SrPd5Ge3 (space group Cmcm)
functional: r²SCAN
net magnetization: 0.00 μB per atom

RhAsSe (space group No. 198)
functional: r²SCAN
net magnetization: 0.00 μB per atom

EuGd₂Se₄ (space group No. 122)
functional: PBE
net magnetization: 0.00 μB per atom

SrPbCu2O4 (space group Imm2)
functional: r²SCAN
net magnetization: 0.00 μB per atom

Ta₃MoS₈ (space group No. 160)
functional: r²SCAN+rVV10
net magnetization: 0.08 μB per atom

AuVF₆ (space group No. 2)
functional: r²SCAN+U
net magnetization: 0.00 μB per atom

LaSBr (space group No. 14)
functional: PBE
net magnetization: 0.00 μB per atom

BaCuN (space group C2/c)
functional: r²SCAN
net magnetization: 0.00 μB per atom

BaSbN (space group Pnma)
functional: r²SCAN+rVV10
net magnetization: 0.00 μB per atom

BaZnAs₂ (space group No. 44)
functional: r²SCANh
net magnetization: 0.00 μB per atom

EuPt₄In (space group No. 216)
functional: r²SCAN
net magnetization: 1.11 μB per atom

CsPb₂I₅ (space group No. 140)
functional: r²SCAN+rVV10
net magnetization: 0.00 μB per atom

Li₂In₂SiS₆ (space group No. 9)
functional: r²SCANh
net magnetization: 0.00 μB per atom

YUAs₂ (space group No. 227)
functional: r²SCAN
net magnetization: 0.68 μB per atom

La(CN2)Cl (space group P21/m)
functional: r²SCAN+rVV10
net magnetization: 0.00 μB per atom

rutile MgF₂ (space group No. 136)
functional: PBE
net magnetization: 0.00 μB per atom